Calculated properties

Within r2SCAN+rVV10 with HSE06 band edges, R-3m NaTmS2(10-14) on Cmc21 SrBi2Ta2O9(100) (remark: 4f levels left out) is found to have an E_v(NaTmS2) - E_v(SrBi2Ta2O9) of 1.46 eV and an E_c(NaTmS2) - E_c(SrBi2Ta2O9) of 0.89 eV.